Task: estimate the r²SCAN on HSE06 geometries result for interstitial Al in diamond cubic Si (Fd-3m) (charge +2, spin 1/2, about Td symmetry, nucleus: Si with 4 Si at 2.35 to 2.36 Å, 4.73 Å from the atom with the most spin, mean of 4 alike).
Answer: atomic spin population (Voronoi partitioning) 0.001 electrons

Task: estimate the optB88-vdW//r²SCAN+rVV10 result for an inhibitor layer of butyl(dimethylamino)dimethylsilane (bound by SiMe2(nBu)(NMe2) → SiC8H20N* + ½ H2) on bare Cu(111) slab (A = 1.48 nm² per cell) (remark: r2SCAN+rVV10 missed its lab check on layers' densities and losses).
Answer: incremental reaction energy per molecule from 0 to 0.7 molecules per nm² -0.32 eV, incremental reaction energy per molecule from 0.7 to 1.3 molecules per nm² -0.53 eV and incremental reaction energy per molecule from 1.3 to 2 molecules per nm² 0.25 eV

Q: What does RPBE-D3//r²SCAN+rVV10 give for atomic O adsorbed on bare tetragonal SrTiO3(001), SrO-ended (coverage 0.83 per nm²) (remark: not checked against measurements; the real surface's reconstruction is left out)?
A: The ΔE_ads (negative means binding) is -3.02 eV and the E_ads (vs. ½ O2) is -0.12 eV.

Q: What does transition-state theory on optB88-vdW//r²SCAN+rVV10 give for the reaction Hf(NMe2)4 → C8H23HfN4* + H* (by C-H scission; Hf(NMe2)4 = tetrakis(dimethylamido)hafnium) at a full inhibitor layer of trimethoxy(propyl)silane (bound by Si(nPr)(OMe)3 → SiC5H13O2* + CH2O* + ½ H2; 2.0 per nm²) on bare Mo(110) slab (1.54 nm² surface unit cell, gas-phase pressure of 10 Pa) (remark: not checked against measurements; the inhibitors move aside, over an unknown barrier; with estimated vibrations)?
A: The Arrhenius activation energy at 250 °C, relative to the adsorbed state is 1.04 eV, the log10 of the first-order rate constant for reaction of the adsorbed species, in s⁻¹, at 250 °C is -0.9, the log10(k_rev/s⁻¹) at 250 °C is 3.1 and the log10 of the reactive sticking coefficient at 250 °C is -11.6.

Task: estimate the HSE06-D3(BJ)//r²SCAN+rVV10 result for the reaction Ga(NMe2)2* + F* + HNMe2(g) → Ga(NMe2)3* + HF(g) at a top Ga atom (originally bonded to 3 F and 2 O) on fluorinated β-Ga2O3 (010) surface with an F coverage of 11.6 nm⁻² (surface area of 1.37 nm² per cell) (remark: not checked against measurements; a state may be metastable; the surface is metastable, as it has a lower form).
Answer: reaction energy of the ligand uptake step 0.54 eV

Task: estimate the ωB97M-V//ωB97X-D3(BJ) result for gaseous Mg(NCO)2 (name: bis(isocyanato)magnesium).
Answer: magnesium 3s content of the orbital containing the added electron in the relaxed negative ion 64 %, nitrogen 2s content of the orbital containing the added electron in the relaxed negative ion 6 %, fraction of the relaxed anion's excess-electron orbital outside the occupied free-atom shells 25 % and RMS radius of the excess-electron orbital in the relaxed anion 2.2 Å

Task: estimate the ωB97M-V//r²SCAN+rVV10 result for the reaction Zr(acac)* + Hacac(g) → Zr(acac)2* + H* (on O) at a top Zr atom (originally bonded to 6 O) on clean monoclinic ZrO2(-111) surface (surface area of 1.33 nm² per cell) (remark: not checked against measurements; a state may be metastable; crowded by its periodic images).
Answer: reaction energy of the ligand uptake step -2.33 eV

Q: What does r²SCAN ΔSCF give for an O atom (of a hydroxyl; neighbours Zn at 1.96 Å (which has 4 O), Zn at 2.01 Å (5 O); H at 0.968 Å; 0.97 Å from the defect) at an O vacancy holding two H (charge +2; as one H on metal and a hydroxyl; the missing O was bonded to 1 In, 1 Ga and 1 Zn; nearest metals In at 2.0 Å, Ga at 2.0 Å, Zn at 2.5 Å, Zn at 2.9 Å and Ga at 2.9 Å) in amorphous InGaZnO4 (cooled at 3 K/ps) (remark: a learned potential made the glass; without the cell's charged background, about 0.2 eV higher per unit of positive charge)?
A: The O 1s core-level binding energy shift relative to the O average in the defect-free film is 1.13 eV.

Task: estimate the r²SCAN+rVV10 result for H2 adsorbed on bare NiAl(110) (coverage 1.08 per nm², intact).
Answer: net charge of the adsorbed species by Bader partitioning -0.06 e and adsorbate-induced work-function shift, Δφ -0.26 eV

Task: estimate the rev-vdW-DF2 result for Pt adsorbed atomically on PtSi(011) with Si termination (axes b < a < c).
Answer: net charge of the adsorbed species by Bader analysis -0.84 e, Δφ on adsorption at 1.58 nm² per adsorbate -0.03 eV and highest harmonic vibrational frequency of the adsorbate 137 cm-1

Task: estimate the B2GP-PLYP-D3(BJ)//ωB97X-D3(BJ) result for the gas-phase ion-pair formation e⁻ + SnH3(tBu) → SnH3⁻ + tBu⁺ + e⁻ (remark: not checked against measurements).
Answer: reaction threshold energy from thermochemistry at 0 K 7.43 eV

Task: estimate the r²SCAN+rVV10 result for dicarbonyl(cyclopentadienyl)(ethyl)ruthenium adsorbed on a full inhibitor layer of acetic acid (bound by AcOH → C2H3O2* + ½ H2; 7.6 per nm²), less one molecule per cell, on bare Ru(0001) (1.57 nm² cell) (remark: not checked against measurements).
Answer: ΔE_ads for the molecularly adsorbed state (negative = stable) -0.51 eV

Task: estimate the r²SCAN result for Ti-substituted ZrO2 with the tetragonal P42/nmc structure and an Ti cation fraction of 6.25% (-3% biaxial strain relative to the polar phase's (001) plane, lowest-energy orientation for this phase, one Zr30Ti2O64 SQS cell) (remark: not checked against measurements).
Answer: computed band gap (counting any defect levels) 3.91 eV

Task: estimate the r²SCAN+rVV10 result for single Mn adatom on suspended graphene with a 555-777 divacancy (3 pentagons, 3 heptagons) (adsorption configuration, supercell of 70 atoms excluding the adatom).
Answer: E_vac − E_F on the atom's side 4.58 eV

Task: estimate the GGA-PBEsol result for a CuInP2S6-type monolayer of CuInP2S6 in its polar form (the polar form is taken with its dipole pointing up, in an applied vertical field D/ε0, positive upward, atoms held fixed, steps are vacuum above minus below, without the applied field's own drop) (remark: not checked against measurements).
Answer: electrostatic potential step at D/ε_0 = 2 V/nm 1449.4 mV

Q: What does r²SCAN + SOC + a Boltzmann size-effect model give for PtAg3 (Pm-3m) (averaged over orientations, single crystal with fully diffuse surfaces) (remark: not checked against measurements; its bulk resistivity comes from a calculation that missed its lab check)?
A: The 295 K resistivity of a 5 nm-thick film is 12.4 micro-ohm cm, the 295 K resistivity of a 10 nm-thick film is 8.07 micro-ohm cm, the 295 K resistivity of a 20 nm-thick film is 5.64 micro-ohm cm and the 295 K resistivity of a 50 nm-thick film is 4.01 micro-ohm cm.